r2SCAN+rVV10 predicts that Lu2MgOs (Fm-3m, no. 225) has a magnetic moment of 0.0 μB per atom.
HSE gives Rb2PtI4Cl2 (I4/mmm, no. 139) a calculated band gap of 1.5 eV.
the study of a defect in HSE06 (on r2SCAN's structures) gives Si on Al's site in AlPaO4 (I41/a) a dopant donor level below the conduction-band bottom, by HSE06 of 0.45 eV and a defect's deepest level by HSE06, from the nearer band edge of 0.45 eV.
GGA-PBE gives the (0 0 1) facet of BaOs2Si2 (I4/mmm, no. 139) (same orientation, cut at a different position) a surface energy of 0.9 J/m².